Calculated properties

atomic carbon (one atom) on freestanding 1L 1H-WSe₂ with one vacancy in the top Se sublayer, at the penetration transition state
functional: HSE06-D3(BJ) on r2SCAN+rVV10 geometries
remark: bonds of the sheet break open
theoretical Eg at Γ (80-atom periodic sheet): 1.16 eV

layered hexagonal (held flat) GaN with Zn on 16.7% of the cation sites and Sn on 16.7% of the cation sites, stress-free, one quasi-random Ga32Zn8Sn8N48 cell
functional: HSE06 on r2SCAN+rVV10 geometries
remark: not checked against measurements
highest occupied level relative to that of the wurtzite phase, aligned at the anions: 0.10 eV
conduction band minimum relative to that of the wurtzite phase, anion-aligned: 0.07 eV

the reaction Al(N(CH3)2)2* + CuCl* → Al(N(CH3)2)2Cl* + Cu* on Al/Cu-terminated η2-CuAl(001) (axes b < c < a)
functional: RPBE//rev-vdW-DF2
remark: this method puts whole depositions too far uphill
ΔEr (each adsorbed species calculated separately): 0.07 eV

rock-salt ZrN [Fm-3m], Sn on Zr's site next to a vacancy of Zr, in the lowest form on its migration path
functional: r2SCAN
remark: a rival form or path lies close; not checked against measurements
relaxation volume ΔV_rel: -1.3 Å³

hydroxylated (001) surface of anatase TiO₂, bearing 4.7 terminal OH groups per square nanometre, reaction O-H* + Si2Cl6 → O-Si(SiCl3)Cl2* + HCl (first ligand exchange; SiCl3 = trichlorosilyl), in-plane supercell area 1.28 nm²
functional: ωB97M-V//r2SCAN+rVV10
remark: not checked against measurements; a more strongly bound state lies off this path
energy of adsorption before reaction, with negative values for bound states: -0.71 eV

W [Im-3m], ordered alloy with Mg on 1 of 16 W sites, neutral W15Mg cell of symmetry Pm-3m
functional: r2SCAN
remark: good to about 1 Å³
misfit volume per Mg solute atom with respect to the pure host: 0.2 Å³

amorphous In-Ga-Zn oxide (In:Ga:Zn = 5:1:6), In atom (bonded to 6 O; to 5 O without the defect; 3.57 Å from the defect) at an O vacancy with one H 2.7 Å away (charge -1; as H on metal; the missing O was bonded to 1 In, 1 Ga and 1 Zn; the metals nearest to the vacant site are Ga at 1.6 Å, Zn at 1.7 Å, In at 2.3 Å, Zn at 3.2 Å and Zn at 3.7 Å)
functional: HSE06 on r2SCAN geometries
remark: such values missed their lab check, which had only other elements; a learned potential made the glass; it may ionize in a larger cell; metals trap two of the electrons, and in HSE06 such forms are almost never as stable as charge +1
QCC C_Q for In-115: 345 MHz

cubic PtAl₂ [#225], substitutional La on the Pt site
functional: PBEsol on r2SCAN geometries
remark: not checked against measurements
defect formation energy of dissolved La, chemical potentials fixed by bulk La and bulk Pt: 3.45 eV

GaN, substitutional Cu on the Ga site, neutral charge state, spin magnetic moment 2 μB
functional: r2SCAN
remark: rough, as its electronic state depends on the k-points
Cu displacement from the ideal lattice site: 0.07 Å

Hf on Ta's site in amorphous TaB2, mean over sites
functional: PBEsol on r2SCAN geometries
remark: not checked against measurements; a learned potential made the glass
substitution energy with bulk Hf and bulk Ta as reference states: -0.52 eV

2H-WSe₂, Se vacancy adjacent to substitutional Cl on the Se site, 2H polytype, at the measured lattice, charge +1, C3v symmetry, atom: the defect's Cl, with 3 W as neighbours
functional: r2SCAN
ωE (stiffest axis, all other atoms clamped): 293 cm-1
second-highest vibrational wavenumber from the single-atom partial Hessian (all other atoms frozen): 283 cm-1
lowest vibrational wavenumber from the single-atom partial Hessian (all other atoms frozen): 281 cm-1

rs-AlN with 4.17 cation% Be and 4.17 cation% Ge, cell and ions relaxed to zero stress, single Al₄₄Be₂Ge₂N₄₈ SQS cell
functional: r2SCAN+rVV10
mean Bader charge on Al atoms: 2.54 e
mean Bader charge on Ge atoms: 2.21 e
mean Bader charge on Be atoms: 1.75 e
mean Bader charge on N atoms: -2.50 e

amorphous Al₂O₃ film on amorphous InGaZnO₄, O atom (bonded to 1 H at 0.96 Å, 1 Zn at 1.96 Å and 2 In at 2.20 to 2.36 Å; bonded to the added H; 3.1 Å into the amorphous InGaZnO4 from the interface) at an O vacancy with added H (charge +3; 2.1 Å into the amorphous InGaZnO4 from the interface) in a stack
functional: PBEsol ΔSCF on HSE06 geometries
remark: atoms' shifts narrowly missed their lab check; one small model of the interface; includes a wider rearrangement of the stack; an unsure alignment; atoms move off their sites; the passivant doesn't stay bonded at the defect
oxygen 1s binding energy minus its average over the interior of the amorphous InGaZnO₄ lacking the defect: 2.33 eV
initial-state contribution to the O 1s core-level shift relative to the mean line position inside defect-free amorphous InGaZnO₄: 1.49 eV
ΔBE(O 1s), final-state component, w.r.t. avg. BE inside defect-free a-InGaZnO₄: 0.84 eV

AlAs, substitutional Si on the Al site adjacent to substitutional O on the As site, global-minimum configuration found for each charge state
functional: HSE06
remark: not checked against measurements
(+1/0) charge transition level above the VBM at -1.5% hydrostatic volume change: 0.645 eV
(+1/0) charge transition level above the VBM at +1.5% hydrostatic volume change: 0.690 eV
thermodynamic transition level +1/0 above the valence band edge for +2% biaxial strain on (001), in the most stable defect orientation: 0.561 eV
(+1/0) charge transition level above the VBM at -1% strain under uniaxial stress along [110], most favorable defect orientation: 0.595 eV
(+1/0) charge transition level above the VBM at +1% strain under uniaxial stress along [110], most favorable defect orientation: 0.639 eV

amorphous Ga-Zn oxide (Ga:Zn = 5:1), Ga atom (bonded to 4 O; 2.80 Å from the defect) at interstitial H (charge -1; as a hydroxyl; nearest metals Zn at 2.5 Å, Ga at 2.5 Å, Zn at 2.6 Å, Ga at 2.8 Å and Ga at 3.0 Å)
functional: HSE06 on r2SCAN geometries
remark: such values missed their lab check; a learned potential made the glass; metals trap two of the electrons
quadrupole interaction constant C_Q of the ⁷¹Ga nucleus: -15.9 MHz

amorphous Al₂O₃ bearing 7.2 OH groups per square nanometer, F atom (in a molecule with no bond to the surface; bonded to C; F-C 1.35 Å; one of 2 alike) of intact adsorbed hexafluorobutadiene, surface coverage 0.90 nm⁻²
functional: HSE06 ΔSCF on r2SCAN+rVV10 geometries
remark: not checked against measurements; one small patch, and a learned potential made the glass; the surface is metastable, as it has a lower form
ΔEB(F 1s) relative to gas-phase C₄F₆, F bonded to C at 1.35 Å: -1.25 eV

clean Mo(110) surface after addition of 7.2 H/nm², recoil ejection of Mo from the surface, outward normal kick of 8.211 eV, Mo site with 10 Mo-Mo and 2 Mo-H bonds to the surface, 1.11 Å down from the uppermost atom, 0.84 nm² surface cell at 0 K, one trajectory
functional: r2SCAN molecular dynamics
change in potential energy ΔU at t = 13.99 fs: 0.99 eV
change in potential energy ΔU at t = 27.19 fs: 2.12 eV
change in potential energy ΔU at t = 42.59 fs: 3.28 eV
change in potential energy ΔU at t = 60.19 fs: 4.54 eV
change in potential energy ΔU at t = 79.99 fs: 5.69 eV
change in potential energy ΔU at t = 106.39 fs: 6.69 eV

amorphous In-Ga oxide (In:Ga = 1:2), O atom (bonded to 2 In and 1 Ga; to 3 In and 1 Ga without the defect; 3.96 Å from the defect) at an O vacancy holding one H (charge -1; as H on metal; the missing O was bonded to 3 In and 1 Ga; nearest metals Ga at 1.8 Å, In at 2.2 Å, In at 2.4 Å, In at 2.7 Å and Ga at 2.8 Å)
functional: HSE06 on r2SCAN geometries
remark: such values missed their lab check; a learned potential made the glass; metals trap two of the electrons, and in HSE06 such forms are almost never as stable as charge +1; includes a lasting rearrangement of the glass
¹⁷O C_Q: 5.74 MHz

one Zn atom on free-standing monolayer 1H-MoTe2 with one Te vacancy in the upper face, where it lands from below
functional: r2SCAN+rVV10
remark: this method missed its lab check
height relative to the layer mid-plane (negative below): -4.60 Å

[Ti(C₅H₇O₂)(H₂O)₄]²⁺(aq), octahedral, doublet, ligand bound by 2 carbonyl O; ligand, in any protonation state: acetylacetonate
functional: ωB97M-V/SMD//B3LYP-D4 with no outer waters
E(HOMO): -9.017 eV
LUMO energy (may be a diffuse state): -0.131 eV
solvation free energy (continuum model): -866.9 kJ/mol
dipole moment relative to the centre of mass: 14.12 D

non-crystalline In–Ga–Zn oxide with [In]:[Ga]:[Zn] = 2:1:3, In atom (bonded to 5 O; to 6 O without the defect; 2.35 Å from the defect) at an O vacancy holding one H (charge -1; as H on metal; the missing O was bonded to 2 In and 1 Ga; nearest metals Ga at 2.0 Å, In at 2.4 Å, In at 2.4 Å, Zn at 3.1 Å and Ga at 3.1 Å)
functional: r2SCAN
remark: not checked against measurements; a learned potential made the glass; it may ionize in a larger cell; metals trap two of the electrons, and in HSE06 such forms are almost never as stable as charge +1; includes a lasting rearrangement of the glass; without the cell's charged background, about 0.2 eV higher per unit of positive charge; with the core hole its sign may differ
initial-state In 1s core-level binding energy shift relative to the In average in the defect-free film: 0.29 eV
initial-state In 1s core-level binding energy shift relative to the same atom in the defect-free structure: 0.36 eV

baddeleyite-type HfO₂, substitutional Si on the Hf site adjacent to substitutional Nb on the Hf site, charge 0, spin 1/2, about C1 symmetry, nucleus: Nb with 7 O at 2.01 to 2.27 Å, part of the defect and with the most spin
functional: DD-PBE0 on HSE06 geometries
remark: not checked against measurements; the sign means little, as η is near 1
nuclear quadrupole coupling constant for niobium-93: -78.7 MHz

gaseous BCl3(OH2), name: aquatrichloroboron
functional: binary-encounter-Bethe (BEB) theory on G0W0 levels//ωB97X-D3(BJ)
remark: not checked against measurements
total electron-impact ionization cross section at 12 eV: 0.225 Å²
total electron-impact ionization cross section at 15 eV: 2.10 Å²
total electron-impact ionization cross section at 20 eV: 5.47 Å²
total electron-impact ionization cross section at 30 eV: 10.1 Å²
total electron-impact ionization cross section at 50 eV: 13.9 Å²
total electron-impact ionization cross section at 70 eV: 14.6 Å²

alpha-quartz SiO₂ [#154], substitutional Tc on the Si site, spin-polarized, total moment 4 μB at charge state -1 and 3 μB at charge state -2
functional: HISS
remark: such values missed their lab check
optical ionization energy (vertical) for electron detrapping from charge -2: 2.08 eV
photon energy of vertical emission on hole capture at charge -2, if radiative: 6.89 eV